We ran DFT (r2SCAN) on As substituting for Ge (next to 3 Ge and 1 Sn) in SnGe2 (P3m1) (1 in 16) and found that its N(E) within ~0.4 eV of EF is 0.115 states/eV per atom.
When the Al_Sn defect in rhombohedral ordered Si0.5Sn0.5 (R-3m) (7.14% Al doping) is calculated with DFT (LDA), the N(E) within ~0.4 eV of EF is 0.232 states/eV per atom.
We ran vdW-DF on hexagonal BaNbS3 (P63/mmc) (remark: doubtful) and found that its N(E) within ~0.4 eV of EF is 0.300 states/eV per atom.
We ran GFN1-xTB (tight binding) on trigonal TaWMo2S8 (P3m1) (remark: doubtful: it relaxed to a cell whose proportions differ from the given one's by over 8%) and found that its N(E) within ~0.4 eV of EF is 0.236 states/eV per atom.